Calculations on rhombohedral perovskite rubidium germanium iodide with GW (G₀W₀@PBE) yield a theoretical band gap of 1.5 eV.